yttrium-doped tetragonal Hf<sub>0.5</sub>Zr<sub>0.5</sub>O<sub>2</sub> (space group P42/nmc) with Y on 6.25% of its cation sites and compensating vacancies on 1.56% of its O sites, clamped to the polar phase's (111) plane at -2% biaxial strain, in its own lowest orientation, one quasi-random Hf15Zr15Y2O63 cell by r2SCAN+rVV10 (remark: not checked against measurements; the tetragonal cell is distorted, and is tetragonal only on average) -> smallest pseudocubic lattice constant 5.079 Å, b<sub>pc</sub> (a<sub>pc</sub> ≤ b<sub>pc</sub> ≤ c<sub>pc</sub>) 5.082 Å, pseudocubic long-axis length 5.195 Å